Relaxed structures from a DFT study of an As vacancy near the interface of Al2O3 on As-terminated GaAs(001)

They can include metastable forms and reference structures, such as a clean host or a free molecule. Learned potentials proposed many of the starting structures, and made any amorphous part.

A periodic cell (Al56As55Ga48H4O78, charge -1), relaxed in HSE06:
241
Lattice="11.3358 0 0 0 11.3358 0 -0.0883 -0.3394 31.3893" pbc="T T T"
As 9.526 3.48 0.19
As 3.588 3.571 0.284
As 1.091 6.562 0.284
As 0.817 0.448 0.405
As 7.508 7.385 0.351
H 0.016 5.515 0.526
As 10.28 10.084 0.581
As 4.821 10.199 0.751
As 6.516 0.629 0.932
Ga 8.504 5.355 1.489
Ga 11.112 2.569 1.741
Ga 2.657 5.31 1.735
Ga 5.344 2.737 1.78
Ga -0.004 8.107 1.826
Ga 5.857 8.24 1.93
Ga 2.719 11.063 1.908
Ga 8.523 10.993 2.121
As 7.031 4.003 3.064
As 4.204 6.771 3.074
As 1.25 3.908 3.225
As 9.802 6.73 3.161
As 4.093 1.213 3.296
As 1.395 9.528 3.262
As 9.868 1.205 3.377
As 7.093 9.616 3.518
Ga 5.602 5.361 4.555
Ga 2.829 8.106 4.626
Ga 2.672 2.572 4.709
Ga 8.353 2.623 4.71
Ga 11.151 5.316 4.669
Ga 11.293 11.003 4.668
Ga 8.502 8.082 4.758
Ga 5.578 11.157 4.761
As 4.189 3.95 6.014
As 1.342 6.724 6.002
As 4.175 9.604 6.034
As 1.329 1.086 6.105
As 7.018 6.69 6.081
As 9.894 9.589 6.092
As 6.948 1.274 6.219
As 9.689 4.023 6.225
Ga 2.785 5.358 7.421
Ga 5.602 8.169 7.413
Ga 8.393 11.015 7.449
Ga 11.243 2.558 7.461
Ga -0.004 8.158 7.46
Ga 2.767 10.98 7.491
Ga 5.544 2.772 7.777
Ga 8.195 5.353 7.864
As 4.329 6.632 8.824
As 4.186 1.043 8.873
As 9.922 1.017 8.857
As 1.42 3.879 8.866
As 9.924 6.783 8.878
As 1.452 9.477 8.89
As 7.066 9.525 8.87
Ga 6.07 4.813 9.366
Ga 0.001 5.323 10.226
Ga 5.645 10.968 10.234
Ga 2.859 2.479 10.339
Ga 2.914 8.045 10.304
Ga 8.479 8.096 10.346
Ga 0.02 10.884 10.302
Ga 8.732 2.225 10.561
As 4.441 3.998 11.465
As 7.015 6.538 11.538
As 1.412 1.007 11.676
As 9.884 3.981 11.719
As 1.43 6.663 11.7
As 4.277 9.55 11.687
As 9.886 9.534 11.737
As 7.05 1.005 11.761
Ga 11.289 2.42 13.014
Ga 5.668 2.604 13.039
Ga 2.945 5.249 13.028
Ga 5.769 8.092 12.969
Ga 11.296 8.05 13.091
Ga 2.864 10.964 13.121
Ga 8.402 5.373 13.193
Ga 8.522 10.932 13.227
As 4.299 1.165 14.445
As 1.439 3.76 14.372
As 1.403 9.464 14.449
As 9.965 1.078 14.544
As 4.335 6.776 14.451
As 9.928 6.697 14.641
As 7.047 9.471 14.575
As 7.06 3.861 14.656
Ga 11.277 5.01 15.85
Ga 2.829 2.46 15.946
Ga 2.87 8.135 15.87
Ga 0.129 10.946 15.891
Ga 5.693 11.094 15.866
Ga 5.51 5.275 15.981
Ga 8.549 2.421 16.077
Ga 8.563 8.198 16.097
As 1.973 6.023 16.974
As 3.713 10.184 17.116
As 9.561 10.153 17.12
As 1.885 0.584 17.372
As 3.729 4.308 17.403
As 7.055 0.989 17.54
As 10.165 3.582 17.477
As 7.061 6.662 17.481
H 5.947 2.063 17.72
H 1.494 6.267 18.393
Al 8.723 5.198 18.553
Al 10.042 9.845 19.386
Al 4.245 10.262 19.463
O 9.745 6.11 19.664
Al 6.394 7.385 19.691
O 10.9 8.334 19.932
O 5.068 8.728 19.982
O 5.301 0.291 20.078
O 8.208 4.325 20.124
O 8.421 10.139 20.11
Al 7.276 0.132 20.244
O 2.243 7.49 20.21
O 2.581 10.298 20.152
O 2.732 1.99 20.253
Al 1.495 0.561 20.396
O 5.487 3.254 20.425
O 5.127 6.259 20.448
Al 1.194 9.071 20.366
O 0.074 10.647 20.391
O 8.256 1.604 20.566
Al 4.448 1.799 20.564
O 0.268 1.952 20.619
O 0.365 4.63 20.607
Al 3.947 7.562 20.686
Al 7.257 3.076 20.808
O 2.85 4.675 20.791
Al 1.563 5.906 20.753
O 7.737 7.751 20.764
Al 1.539 3.264 20.923
Al 9.892 4.758 20.895
Al 9.584 7.422 20.878
Al 4.596 4.701 21.133
Al 9.984 1.658 21.285
Al 7.871 9.241 21.835
O 9.698 3.273 22.057
O 9.723 6.06 22.136
O 9.599 8.884 22.119
O 1.065 9.046 22.141
O 7.197 10.917 22.093
O 1.816 0.607 22.262
O 4.414 1.718 22.338
Al 10.925 10.095 22.349
O 3.774 7.734 22.421
O 10.136 0.371 22.465
O 1.355 6.37 22.471
O 7.015 2.948 22.588
O 1.49 3.446 22.869
O 4.835 4.538 22.858
Al 3.441 0.4 23.022
Al 2.08 7.917 22.992
O 4.164 10.249 22.956
O 6.686 8.522 23.16
Al 4.948 8.809 23.264
Al 5.451 2.647 23.436
Al 8.575 3.082 23.413
Al 1.375 1.791 23.521
Al 7.497 0.231 23.722
Al 1.324 5.07 23.664
Al 9.532 5.963 23.856
O 8.641 1.545 24.183
O 11.165 10.272 24.16
O 6.009 0.953 24.35
O 8.51 4.534 24.368
Al 10.036 0.38 24.47
O 2.756 1.153 24.485
O -0.016 1.716 24.52
O 8.758 7.405 24.455
O 8.633 10.419 24.542
Al 4.603 5.072 24.604
O 11.112 5.431 24.574
O 2.744 5.604 24.592
O 2.056 8.48 24.647
Al 6.747 7.68 24.821
O 4.928 8.246 24.934
O 4.992 3.345 24.959
O 6.302 5.948 25.029
Al 9.12 8.906 25.335
Al 0.769 9.508 25.377
Al 3.472 9.015 25.791
Al 7.527 4.918 25.851
O 4.239 10.607 25.935
Al 5.591 0.389 25.986
Al 2.844 0.553 26.174
Al -0.029 1.975 26.274
O 7.584 8.523 26.27
O 10.723 8.77 26.294
Al 10.83 5.099 26.368
Al 2.704 6.036 26.391
O 1.909 10.344 26.353
O 10.299 0.523 26.481
O 4.139 5.059 26.47
O 9.031 5.635 26.636
Al 4.75 3.415 26.74
O 10.623 3.459 26.69
O 4.43 1.532 26.821
O 1.656 1.835 26.829
O 6.958 0.08 26.923
O 6.57 3.879 26.98
O 1.087 5.634 26.968
O 3.14 7.697 26.955
Al 7.725 8.409 28.002
Al 11.109 8.741 28.112
Al 10.29 0.38 28.258
O 3.841 3.198 28.409
Al 8.849 5.631 28.414
O 7.448 6.746 28.519
Al 6.909 0.156 28.637
Al 1.575 2.335 28.57
O 9.407 8.65 28.628
Al 4.417 1.437 28.738
O 1.011 7.644 28.677
O 0.179 10.408 28.658
O 11.095 1.862 28.77
Al 6.793 3.595 28.76
O 10.529 5.461 28.835
Al 2.934 7.731 28.753
O 8.466 4.016 28.931
Al 1.015 5.75 28.908
O 5.103 -0.212 28.993
O 6.224 1.944 28.981
O 2.884 5.916 29.043
O 8.772 0.051 29.098
O 2.616 0.941 29.081
O 1.06 3.899 29.199
O 7.098 9.559 29.208
O 4.817 7.819 29.294
Al 10.523 3.594 29.391
O 5.66 4.902 29.427
O 2.906 9.456 29.378
Al 3.894 4.516 29.633
Al 1.724 10.782 29.59
Al 4.72 9.576 29.749
Al 6.105 6.612 29.764
Al 8.78 9.777 29.959
H 6.822 0.437 30.865

A periodic cell (Al56As55Ga48H4O78, charge -3), relaxed in HSE06:
241
Lattice="11.3358 0 0 0 11.3358 0 -0.0883 -0.3394 31.3893" pbc="T T T"
As 9.588 3.498 0.019
As 3.617 3.543 0.244
As 1.078 6.531 0.237
As 7.536 7.367 0.29
As 0.841 0.433 0.377
H 0.009 5.481 0.484
As 10.314 10.062 0.551
As 4.835 10.189 0.739
As 6.536 0.616 0.904
Ga 8.55 5.318 1.415
Ga 11.113 2.574 1.642
Ga 2.681 5.297 1.688
Ga 5.36 2.713 1.773
Ga 0.015 8.088 1.806
Ga 5.875 8.204 1.884
Ga 2.728 11.053 1.902
Ga 8.551 10.98 2.084
As 7.054 4.002 3.014
As 4.212 6.762 3.041
As 1.272 3.888 3.139
As 9.814 6.713 3.119
As 1.409 9.51 3.247
As 4.096 1.203 3.286
As 9.903 1.203 3.308
As 7.114 9.585 3.443
Ga 5.622 5.353 4.542
Ga 11.227 5.316 4.601
Ga 2.841 8.097 4.643
Ga 2.656 2.577 4.694
Ga 8.38 2.604 4.655
Ga 8.513 8.091 4.733
Ga 11.305 11.001 4.665
Ga 5.584 11.081 4.705
As 4.146 3.983 5.984
As 1.359 6.711 6.013
As 6.994 6.751 6.04
As 4.183 9.593 6.048
As 1.329 1.089 6.107
As 6.987 1.174 6.096
As 9.799 3.991 6.096
As 9.899 9.588 6.085
Ga 11.225 2.52 7.516
Ga 5.516 2.622 7.53
Ga 2.827 5.412 7.519
Ga 5.54 8.127 7.512
Ga -0.003 8.156 7.482
Ga 2.766 10.984 7.52
Ga 8.433 11.025 7.5
Ga 8.348 5.387 7.589
As 4.189 1.065 8.887
As 1.405 3.889 8.885
Ga 7.035 3.868 8.931
As 9.903 6.777 8.882
As 1.405 9.52 8.916
As 7.053 9.535 8.887
As 9.825 1.105 8.962
As 4.393 6.564 8.979
Ga 11.29 5.296 10.285
Ga 2.903 8.042 10.252
Ga 11.289 10.941 10.309
Ga 5.665 11.003 10.295
Ga 2.876 2.53 10.393
Ga 8.425 8.069 10.387
Ga 8.37 2.544 10.452
As 4.451 4.057 11.512
As 6.968 6.497 11.583
As 1.413 1.008 11.693
As 1.424 6.663 11.711
As 4.263 9.539 11.694
As 7.076 1.001 11.836
As 9.889 3.93 11.792
As 9.868 9.524 11.754
Ga 11.295 2.418 13.049
Ga 5.774 8.085 12.989
Ga 5.62 2.579 13.053
Ga 2.906 5.188 13.052
Ga 11.288 8.039 13.102
Ga 2.862 10.954 13.134
Ga 8.429 5.38 13.205
Ga 8.491 10.918 13.254
As 4.278 1.151 14.51
As 1.417 3.74 14.46
As 4.305 6.759 14.471
As 1.391 9.46 14.481
As 9.958 1.065 14.576
As 7.031 9.456 14.629
As 7.049 3.851 14.675
As 9.934 6.693 14.696
Ga 11.259 4.999 15.913
Ga 2.849 8.108 15.893
Ga 0.114 10.944 15.919
Ga 5.669 11.065 15.909
Ga 2.825 2.453 16.012
Ga 5.493 5.257 15.988
Ga 8.539 2.427 16.093
Ga 8.553 8.185 16.122
As 1.969 5.995 17.049
As 9.554 10.14 17.157
As 3.683 10.154 17.167
As 1.863 0.562 17.441
As 10.126 3.58 17.545
As 3.743 4.3 17.465
As 7.042 6.665 17.519
As 7.05 0.966 17.582
H 5.941 2.033 17.802
H 1.492 6.221 18.481
Al 8.701 5.219 18.591
Al 10.05 9.834 19.404
Al 4.238 10.257 19.491
O 9.733 6.126 19.711
Al 6.407 7.39 19.722
O 10.912 8.333 19.988
O 5.078 8.736 20.038
O 5.285 0.288 20.1
O 8.433 10.142 20.143
Al 7.285 0.147 20.188
O 8.183 4.356 20.182
O 2.585 10.308 20.213
O 2.725 2.008 20.281
O 2.245 7.509 20.264
Al 1.483 0.579 20.365
O 5.48 3.246 20.436
Al 1.2 9.086 20.412
O 0.064 10.655 20.433
O 5.129 6.263 20.476
O 8.267 1.614 20.568
Al 4.439 1.794 20.568
O 0.26 1.97 20.609
O 0.354 4.64 20.643
Al 3.954 7.563 20.717
Al 7.248 3.071 20.812
O 2.837 4.689 20.824
Al 1.548 5.92 20.77
O 7.745 7.762 20.808
Al 1.529 3.274 20.947
Al 9.883 4.77 20.924
Al 9.59 7.433 20.932
Al 4.588 4.697 21.125
Al 9.986 1.673 21.281
Al 7.881 9.277 21.837
O 9.7 3.278 22.074
O 7.201 10.944 22.099
O 9.739 6.063 22.187
O 9.605 8.917 22.165
O 1.064 9.065 22.187
O 1.764 0.636 22.278
O 4.398 1.703 22.346
Al 10.935 10.142 22.37
O 10.148 0.424 22.503
O 1.331 6.377 22.504
O 3.777 7.734 22.453
O 7.008 2.917 22.593
O 4.842 4.527 22.848
O 1.468 3.454 22.9
Al 3.388 0.406 23.012
Al 2.079 7.919 23.012
O 4.113 10.253 23.015
O 6.683 8.555 23.172
Al 4.945 8.831 23.274
Al 5.442 2.624 23.433
Al 8.566 3.074 23.41
Al 1.332 1.805 23.565
Al 7.511 0.245 23.723
Al 1.3 5.073 23.698
Al 9.534 5.944 23.908
O 8.635 1.564 24.226
O 11.195 10.34 24.185
O 6.019 0.953 24.364
O 8.483 4.52 24.363
Al 10.043 0.423 24.524
O 2.734 1.15 24.492
O 8.749 7.404 24.459
O -0.036 1.804 24.619
Al 4.595 5.065 24.579
O 2.755 5.612 24.582
O 8.651 10.439 24.554
O 11.096 5.385 24.657
O 2.054 8.479 24.671
Al 6.743 7.687 24.811
O 4.956 3.334 24.943
O 4.933 8.262 24.944
O 6.282 5.953 25.006
Al 9.117 8.911 25.32
Al 0.777 9.526 25.384
Al 7.49 4.911 25.827
Al 3.481 9.029 25.795
Al 5.61 0.39 25.997
O 4.251 10.617 25.963
Al 2.856 0.564 26.178
O 7.576 8.546 26.251
O 10.725 8.766 26.28
Al -0.026 1.992 26.402
Al 2.732 6.051 26.372
O 1.918 10.357 26.363
O 10.294 0.526 26.504
O 4.15 5.058 26.464
Al 10.821 5.138 26.506
O 8.977 5.635 26.591
Al 4.729 3.406 26.72
O 4.453 1.54 26.828
O 1.704 1.882 26.814
O 6.979 0.088 26.935
O 10.608 3.479 26.952
O 6.547 3.857 26.951
O 1.143 5.628 26.955
O 3.167 7.703 26.952
Al 7.712 8.432 27.978
Al 11.109 8.709 28.103
Al 10.321 0.326 28.276
O 3.758 3.182 28.402
Al 8.818 5.681 28.37
O 7.409 6.766 28.464
Al 1.721 2.378 28.56
O 10.544 5.54 28.61
O 9.401 8.627 28.608
O 0.195 10.361 28.648
Al 6.931 0.151 28.651
Al 4.438 1.425 28.747
O 11.201 1.787 28.702
Al 6.796 3.603 28.731
O 1.037 7.645 28.66
Al 2.957 7.735 28.745
O 8.461 4.058 28.859
Al 1.044 5.765 28.909
O 5.129 -0.214 28.989
O 6.224 1.96 28.975
O 8.795 0.026 29.108
O 2.656 0.91 29.055
Al 10.541 3.551 29.078
O 1.055 3.914 29.122
O 2.909 5.924 29.054
O 7.101 9.561 29.2
O 4.827 7.825 29.275
O 5.653 4.898 29.378
O 2.925 9.454 29.363
Al 3.899 4.514 29.631
Al 1.737 10.773 29.576
Al 6.1 6.61 29.735
Al 4.734 9.578 29.748
Al 8.78 9.739 29.972
H 6.819 0.446 30.83

A periodic cell (Al56As55Ga48H4O78, net moment 1 μB), relaxed in HSE06:
241
Lattice="11.3358 0 0 0 11.3358 0 -0.0883 -0.3394 31.3893" pbc="T T T"
As 9.601 3.482 0.039
As 3.579 3.544 0.29
As 1.069 6.525 0.267
As 7.524 7.34 0.325
As 0.832 0.41 0.392
H 11.332 5.476 0.507
As 10.294 10.05 0.58
As 4.833 10.167 0.756
As 6.527 0.595 0.939
Ga 8.544 5.294 1.404
Ga 11.125 2.548 1.644
Ga 2.638 5.286 1.726
Ga 5.348 2.706 1.764
Ga -0.003 8.073 1.816
Ga 5.869 8.188 1.897
Ga 2.725 11.031 1.895
Ga 8.536 10.955 2.118
As 7.051 3.985 3.018
As 4.199 6.749 3.055
As 9.8 6.681 3.139
As 1.237 3.875 3.215
As 4.094 1.188 3.283
As 9.902 1.192 3.322
As 1.403 9.497 3.251
As 7.107 9.544 3.492
Ga 5.616 5.342 4.507
Ga 8.385 2.601 4.634
Ga 2.83 8.081 4.618
Ga 11.31 10.99 4.638
Ga 2.684 2.558 4.697
Ga 11.149 5.294 4.662
Ga 5.574 11.083 4.684
Ga 8.519 8.028 4.753
As 4.223 3.95 6.006
As 1.36 6.688 6.005
As 4.168 9.597 6.021
As 1.33 1.084 6.091
As 7.014 1.165 6.08
As 6.987 6.667 6.084
As 9.917 9.555 6.061
As 9.656 3.993 6.219
Ga 11.237 2.55 7.443
Ga 2.812 5.338 7.435
Ga -0.012 8.118 7.446
Ga 5.601 8.188 7.404
Ga 8.432 10.983 7.414
Ga 2.779 11 7.477
Ga 5.668 2.649 7.558
Ga 8.083 5.275 7.844
As 9.91 1.028 8.838
As 4.245 1.089 8.838
As 4.285 6.712 8.837
As 9.866 6.727 8.847
As 1.407 3.889 8.852
As 1.422 9.503 8.865
As 7.072 9.545 8.851
Ga 6.056 5.228 9.826
Ga -0.01 5.335 10.223
Ga 5.665 10.997 10.226
Ga 2.876 2.504 10.282
Ga 2.87 8.113 10.299
Ga 8.534 8.159 10.299
Ga 0.025 10.927 10.285
Ga 8.707 2.254 10.521
As 4.442 3.998 11.479
As 1.439 1.045 11.649
As 7.11 6.682 11.633
As 9.884 3.982 11.705
As 1.421 6.691 11.683
As 4.266 9.596 11.667
As 9.913 9.568 11.73
As 7.064 1.02 11.756
Ga -0.03 2.437 13.005
Ga 2.942 5.298 13.025
Ga 5.731 8.178 13.006
Ga 5.701 2.611 13.05
Ga -0.03 8.075 13.093
Ga 2.866 11.004 13.118
Ga 8.447 5.355 13.224
Ga 8.539 10.955 13.227
As 4.301 1.198 14.442
As 1.452 3.789 14.357
As 1.414 9.493 14.441
As 9.986 1.095 14.539
As 4.345 6.801 14.451
As 9.936 6.731 14.644
As 7.061 9.51 14.589
As 7.069 3.884 14.663
Ga -0.045 5.042 15.845
Ga 2.834 2.493 15.947
Ga 2.88 8.171 15.869
Ga 0.142 10.964 15.9
Ga 5.701 11.137 15.874
Ga 5.527 5.309 15.997
Ga 8.569 2.438 16.08
Ga 8.569 8.222 16.121
As 1.978 6.067 16.961
As 3.728 10.211 17.122
As 9.581 10.171 17.138
As 1.897 0.612 17.368
As 3.728 4.348 17.4
As 7.063 1.026 17.535
As 10.188 3.606 17.466
As 7.079 6.676 17.502
H 5.961 2.109 17.694
H 1.513 6.339 18.373
Al 8.74 5.2 18.579
Al 10.037 9.84 19.414
Al 4.24 10.254 19.483
O 9.748 6.106 19.706
Al 6.394 7.383 19.721
O 10.893 8.331 19.959
O 5.056 8.716 19.997
O 5.311 0.279 20.089
O 8.216 4.31 20.13
O 8.407 10.125 20.119
O 2.228 7.473 20.245
O 2.571 10.296 20.163
Al 7.273 0.119 20.289
O 2.73 1.976 20.276
Al 1.484 0.56 20.431
O 5.485 3.239 20.428
Al 1.185 9.065 20.398
O 0.066 10.648 20.417
O 5.126 6.249 20.46
O 8.262 1.59 20.569
Al 4.447 1.784 20.581
O 0.263 1.952 20.619
O 0.362 4.622 20.636
Al 3.939 7.545 20.707
Al 7.257 3.061 20.811
O 2.847 4.668 20.82
Al 1.555 5.895 20.812
O 7.74 7.74 20.794
Al 9.892 4.753 20.933
Al 9.59 7.417 20.924
Al 1.536 3.255 20.956
Al 4.597 4.687 21.143
Al 9.988 1.654 21.297
Al 7.871 9.23 21.863
O 9.694 3.263 22.072
O 9.603 8.895 22.149
O 7.21 10.912 22.119
O 9.733 6.049 22.183
O 1.061 9.044 22.172
O 1.783 0.613 22.294
O 4.407 1.694 22.351
O 3.767 7.72 22.441
Al 10.931 10.113 22.39
O 10.151 0.395 22.503
O 1.331 6.36 22.524
O 7.013 2.908 22.588
O 1.476 3.436 22.901
O 4.85 4.515 22.861
Al 3.414 0.39 23.034
Al 2.075 7.908 23.021
O 4.142 10.239 22.959
O 6.679 8.521 23.173
Al 4.939 8.808 23.277
Al 5.451 2.616 23.443
Al 8.567 3.058 23.42
Al 1.346 1.79 23.579
Al 7.516 0.221 23.75
Al 1.305 5.052 23.718
Al 9.531 5.928 23.91
O 8.642 1.542 24.226
O 11.202 10.319 24.193
O 6.019 0.935 24.366
O 8.482 4.504 24.371
Al 10.049 0.402 24.539
O 2.745 1.133 24.504
O 8.75 7.389 24.465
O -0.03 1.786 24.621
Al 4.6 5.048 24.598
O 2.76 5.595 24.594
O 8.657 10.412 24.565
O 11.093 5.362 24.659
O 2.059 8.476 24.675
Al 6.739 7.665 24.826
O 4.928 8.244 24.945
O 4.968 3.317 24.957
O 6.28 5.933 25.025
Al 9.115 8.886 25.345
Al 0.778 9.511 25.403
Al 7.489 4.888 25.84
Al 3.481 9.007 25.811
Al 5.608 0.371 26
O 4.248 10.6 25.951
Al 2.855 0.542 26.189
O 7.575 8.516 26.271
O 10.726 8.748 26.295
Al -0.019 1.976 26.402
Al 2.732 6.03 26.383
O 1.918 10.337 26.389
O 10.303 0.509 26.51
O 4.145 5.032 26.484
Al 10.818 5.115 26.502
O 8.979 5.611 26.606
Al 4.733 3.384 26.735
O 4.453 1.517 26.841
O 1.706 1.859 26.829
O 6.976 0.063 26.938
O 10.616 3.458 26.968
O 6.548 3.838 26.973
O 1.138 5.609 26.961
O 3.167 7.681 26.968
Al 7.712 8.402 27.999
Al 11.111 8.686 28.114
Al 10.323 0.313 28.28
O 3.765 3.153 28.431
Al 8.821 5.649 28.384
O 7.418 6.738 28.501
Al 1.719 2.355 28.573
O 10.545 5.51 28.638
O 9.404 8.606 28.627
Al 6.932 0.13 28.651
Al 4.441 1.396 28.75
O 11.202 1.768 28.726
Al 6.799 3.575 28.747
O 1.035 7.619 28.679
O 0.19 10.341 28.67
Al 2.954 7.711 28.763
O 8.467 4.025 28.885
Al 1.043 5.739 28.897
O 5.133 -0.241 29.005
O 6.226 1.93 28.997
O 8.796 0.016 29.115
O 2.657 0.892 29.082
Al 10.545 3.534 29.069
O 1.061 3.895 29.141
O 2.903 5.901 29.076
O 7.108 9.539 29.223
O 4.829 7.798 29.301
O 5.652 4.865 29.415
O 2.926 9.43 29.386
Al 3.892 4.492 29.646
Al 1.738 10.75 29.574
Al 6.098 6.579 29.753
Al 4.736 9.551 29.755
Al 8.792 9.733 29.965
H 6.844 0.401 30.876

A periodic cell (Al56As55Ga48H4O78, charge -1), relaxed in HSE06:
241
Lattice="11.3358 0 0 0 11.3358 0 -0.0883 -0.3394 31.3893" pbc="T T T"
As 9.587 3.499 0.036
As 3.592 3.55 0.28
As 1.07 6.533 0.256
As 7.519 7.368 0.33
As 0.829 0.431 0.395
H 11.332 5.486 0.503
As 10.295 10.068 0.581
As 4.832 10.186 0.753
As 6.527 0.614 0.928
Ga 8.536 5.314 1.416
Ga 11.102 2.572 1.657
Ga 2.648 5.296 1.717
Ga 5.353 2.719 1.775
Ga 0.002 8.086 1.811
Ga 5.871 8.223 1.919
Ga 2.727 11.049 1.903
Ga 8.535 10.981 2.117
As 7.052 3.996 3.03
As 9.801 6.704 3.13
As 4.206 6.758 3.052
As 1.237 3.889 3.193
As 1.401 9.511 3.249
As 4.098 1.201 3.29
As 9.881 1.216 3.339
As 7.103 9.601 3.508
Ga 5.615 5.35 4.528
Ga 11.155 5.304 4.647
Ga 2.837 8.093 4.615
Ga 11.298 11.004 4.641
Ga 2.668 2.567 4.687
Ga 8.363 2.615 4.688
Ga 8.514 8.062 4.741
Ga 5.586 11.145 4.752
As 4.193 3.943 5.99
As 1.345 6.713 5.987
As 4.181 9.593 6.025
As 1.333 1.079 6.09
As 7.024 6.678 6.067
As 9.902 9.583 6.069
As 6.957 1.268 6.202
As 9.695 4.015 6.211
Ga 11.248 2.551 7.45
Ga 2.792 5.352 7.406
Ga 0.004 8.154 7.445
Ga 5.611 8.16 7.403
Ga 8.402 11.008 7.436
Ga 2.772 10.974 7.479
Ga 5.545 2.766 7.755
Ga 8.204 5.345 7.855
As 9.928 1.011 8.849
As 4.333 6.626 8.813
As 4.192 1.038 8.863
As 1.427 3.874 8.855
As 9.932 6.781 8.87
As 1.457 9.472 8.882
As 7.075 9.52 8.86
Ga 6.069 4.801 9.35
Ga 0.01 5.319 10.219
Ga 5.653 10.964 10.227
Ga 2.866 2.475 10.331
Ga 2.922 8.041 10.298
Ga 8.488 8.093 10.342
Ga 0.027 10.881 10.297
Ga 8.742 2.22 10.558
As 4.45 3.992 11.461
As 7.022 6.537 11.536
As 1.42 1.005 11.673
As 9.894 3.978 11.716
As 1.438 6.66 11.697
As 4.287 9.547 11.683
As 9.894 9.533 11.736
As 7.058 1.001 11.758
Ga -0.037 2.418 13.017
Ga 5.677 2.601 13.041
Ga 2.956 5.248 13.026
Ga 5.782 8.093 12.969
Ga -0.032 8.049 13.091
Ga 2.873 10.962 13.119
Ga 8.41 5.373 13.191
Ga 8.53 10.931 13.23
As 4.306 1.163 14.448
As 1.447 3.761 14.375
As 4.347 6.776 14.451
As 1.41 9.465 14.45
As 9.973 1.077 14.55
As 9.934 6.699 14.644
As 7.055 9.472 14.583
As 7.069 3.862 14.659
Ga 11.284 5.014 15.855
Ga 2.878 8.134 15.868
Ga 0.137 10.946 15.898
Ga 5.697 11.093 15.876
Ga 2.836 2.461 15.951
Ga 5.52 5.277 15.989
Ga 8.557 2.426 16.085
Ga 8.57 8.199 16.107
As 1.981 6.029 16.976
As 9.577 10.147 17.137
As 3.717 10.18 17.129
As 1.891 0.585 17.379
As 3.734 4.312 17.408
As 7.062 0.99 17.546
As 10.169 3.593 17.488
As 7.068 6.666 17.501
H 5.954 2.064 17.726
H 1.518 6.293 18.394
Al 8.73 5.204 18.58
Al 10.041 9.837 19.408
Al 4.237 10.254 19.48
O 9.742 6.112 19.707
Al 6.397 7.383 19.716
O 10.898 8.331 19.967
O 5.061 8.721 20.006
O 5.299 0.282 20.089
O 8.205 4.323 20.144
O 8.416 10.13 20.124
O 2.231 7.483 20.249
O 2.573 10.3 20.176
Al 7.276 0.128 20.252
O 2.725 1.985 20.277
Al 1.482 0.565 20.415
O 5.482 3.242 20.43
Al 1.188 9.071 20.402
O 0.065 10.65 20.42
O 5.125 6.253 20.462
O 8.262 1.599 20.567
Al 4.443 1.787 20.576
O 0.26 1.957 20.616
O 0.358 4.629 20.639
Al 3.942 7.551 20.708
Al 7.253 3.065 20.811
O 2.843 4.674 20.82
Al 1.552 5.903 20.803
O 7.739 7.748 20.795
Al 9.887 4.759 20.931
Al 9.587 7.422 20.926
Al 1.532 3.261 20.953
Al 4.593 4.69 21.138
Al 9.985 1.66 21.292
Al 7.871 9.246 21.852
O 9.694 3.268 22.073
O 7.206 10.924 22.108
O 9.732 6.055 22.185
O 9.601 8.902 22.152
O 1.06 9.052 22.176
O 1.776 0.622 22.291
O 4.403 1.699 22.35
O 3.768 7.726 22.443
Al 10.929 10.122 22.384
O 10.148 0.404 22.503
O 1.33 6.367 22.52
O 7.01 2.914 22.59
O 1.471 3.444 22.902
O 4.845 4.521 22.858
Al 3.405 0.398 23.03
Al 2.075 7.914 23.02
O 4.131 10.246 22.975
O 6.679 8.534 23.171
Al 4.94 8.818 23.275
Al 5.447 2.621 23.441
Al 8.566 3.066 23.418
Al 1.34 1.797 23.577
Al 7.513 0.229 23.738
Al 1.302 5.061 23.715
Al 9.53 5.936 23.912
O 8.638 1.55 24.224
O 11.196 10.325 24.191
O 6.018 0.942 24.365
O 8.481 4.512 24.37
Al 10.045 0.41 24.537
O 2.74 1.143 24.502
O 8.748 7.398 24.464
O -0.034 1.793 24.622
Al 4.597 5.056 24.593
O 2.757 5.604 24.592
O 8.652 10.422 24.562
O 11.092 5.374 24.662
O 2.056 8.481 24.675
Al 6.74 7.676 24.823
O 4.928 8.254 24.945
O 4.965 3.326 24.954
O 6.279 5.943 25.018
Al 9.114 8.897 25.341
Al 0.776 9.518 25.399
Al 7.487 4.899 25.838
Al 3.48 9.018 25.807
Al 5.607 0.382 26.001
O 4.248 10.61 25.955
Al 2.854 0.553 26.188
O 7.574 8.528 26.269
O 10.724 8.758 26.294
Al -0.024 1.985 26.405
Al 2.732 6.041 26.384
O 1.917 10.348 26.381
O 10.297 0.518 26.51
O 4.147 5.044 26.478
Al 10.817 5.128 26.509
O 8.974 5.625 26.603
Al 4.731 3.395 26.733
O 4.451 1.529 26.839
O 1.703 1.87 26.826
O 6.975 0.076 26.94
O 10.61 3.47 26.962
O 6.546 3.849 26.969
O 1.14 5.619 26.962
O 3.166 7.693 26.965
Al 7.711 8.418 27.998
Al 11.109 8.7 28.115
Al 10.32 0.322 28.282
O 3.763 3.169 28.424
Al 8.818 5.665 28.381
O 7.416 6.755 28.5
Al 1.716 2.368 28.572
O 10.543 5.527 28.625
O 9.402 8.621 28.626
Al 6.929 0.142 28.655
O 11.198 1.78 28.719
Al 6.796 3.591 28.747
O 1.035 7.633 28.674
O 0.191 10.354 28.667
Al 4.437 1.412 28.753
Al 2.953 7.725 28.76
O 8.464 4.042 28.876
Al 1.042 5.753 28.904
O 5.128 -0.227 29.002
O 6.223 1.946 28.992
O 8.794 0.026 29.116
O 2.653 0.904 29.077
Al 10.539 3.545 29.076
O 1.055 3.906 29.137
O 2.905 5.914 29.069
O 7.104 9.554 29.219
O 4.826 7.814 29.297
O 5.653 4.884 29.41
O 2.922 9.444 29.384
Al 3.895 4.505 29.645
Al 1.734 10.765 29.584
Al 6.097 6.599 29.759
Al 4.731 9.567 29.758
Al 8.785 9.743 29.974
H 6.833 0.428 30.861
